DFT results

r2SCAN gives Sr4Sb6O19 in I23, no. 197 a strongest infrared line of 662 cm-1, a strongest infrared line's intensity of 4520 km/mol, a total infrared intensity of 19200 km/mol and a highest polar longitudinal frequency of 777 cm-1. r2SCAN and HSE06 gives K2Sm2IrO7 in R-3c a strongest infrared line of 384 cm-1, a strongest infrared line's intensity of 2737 km/mol, a total infrared intensity of 9740 km/mol and a highest polar longitudinal frequency of 692 cm-1.